Computed values

At the AM05 level, cubic Pd7SiAl8 (Fd-3m, No. 227) (dopants far apart) shows a DOS within ~0.4 eV of EF of 0.276 states/eV per atom.
At the PBEsol level, tetragonal NiGa5 (I4/mcm, No. 140) (remark: doubtful) shows a DOS within ~0.4 eV of EF of 0.258 states/eV per atom.
According to vdW-DF, monoclinic SnNi3S2Se2 (C2, No. 5) has a DOS within ~0.4 eV of EF of 0.795 states/eV per atom.
According to PBEsol, hexagonal MoP has a DOS within ~0.4 eV of EF of 0.392 states/eV per atom.
At the r2SCAN level, nickel-site lithium in orthorhombic RuRh2NiAl4 (Amm2, No. 38) (1 of 4 replaced) shows a DOS within ~0.4 eV of EF of 0.309 states/eV per atom.
At the HSE06 level, gold-site bismuth in trigonal Pd2AuSe3 (P-3m1, No. 164) (1 of 6 replaced) shows a DOS within ~0.4 eV of EF of 0.150 states/eV per atom.
According to PBEsol, a neutral missing tantalum atom (next to 2 Fe, 6 Nb and 6 Ta) in orthorhombic Ta3Nb2Fe (Cmmm, No. 65) (supercell size: 24 atoms) has a DOS within ~0.4 eV of EF of 0.996 states/eV per atom, a degree of spin polarisation around EF of 3.20 %, a total spin magnetic moment of the cell of 1.111 μB and a maximum site-projected spin moment of 0.792 μB.
At the N12 level, orthorhombic Sr2Ag5Zn5 (Pmmm, No. 47) shows a DOS within ~0.4 eV of EF of 0.440 states/eV per atom.
According to LDA, LaRhIn (P31m) has a DOS within ~0.4 eV of EF of 0.746 states/eV per atom.
According to r²SCAN+SOC, a neutral missing copper atom in tetragonal MgRhCu2 (P4/mmm, No. 123) (supercell size: 32 atoms) has a DOS within ~0.4 eV of EF of 0.524 states/eV per atom.
According to TM, a neutral tantalum-on-molybdenum antisite in tetragonal Ta3Mo (I4/mmm, No. 139) (supercell size: 32 atoms) has a DOS within ~0.4 eV of EF of 1.110 states/eV per atom.
According to WC, a neutral missing lanthanum atom (next to 1 Ge, 2 S and 3 Te) in triclinic La6Ge2Te3S (P-1, No. 2) (supercell size: 36 atoms) has a DOS within ~0.4 eV of EF of 0.335 states/eV per atom.
According to PBEsol, a neutral O vacancy in Sr2FeNiO6 (Fm-3m) (40-atom cell) (remark: doubtful) has a DOS within ~0.4 eV of EF of 0.482 states/eV per atom, a degree of spin polarisation around EF of -19.05 % and a total spin magnetic moment of the cell of 15.75 μB.
At the HSE12s level, copper-site manganese (site 1 of 4) in trigonal PdAu2Cu4Sn5 (P3m1, No. 156) (1 of 12 replaced) shows a DOS within ~0.4 eV of EF of 0.340 states/eV per atom, a degree of spin polarisation around EF of -1.98 % and a maximum site-projected spin moment of 4.248 μB.
According to PBEsol, a neutral native gold interstitial in trigonal AuCu2Sn3 (P-3m1, No. 164) (supercell size: 36 atoms) has a DOS within ~0.4 eV of EF of 0.311 states/eV per atom.
At the PBEsol level, orthorhombic Sn2Cd6TeSSe6 (Amm2, No. 38) shows a DOS within ~0.4 eV of EF of 0.179 states/eV per atom and a mixing energy relative to SnCd3SSe3 and SnCd3TeSe3 in the I4mm structure of -0.152 meV/atom.